DFT (r2SCAN) run on GdAl (Cmcm), (010) surface finished: r2SCAN energy of H2 fragments coadsorbed on neighboring sites = -1.25 eV, r²SCAN adsorption energy E_ads of molecularly adsorbed H2 = -0.18 eV